First-principles data

Calculations on Zr5TiO6 (P-6) with PBEsol+DMFT yield a theoretical VBM–CBM gap of 0.00 eV.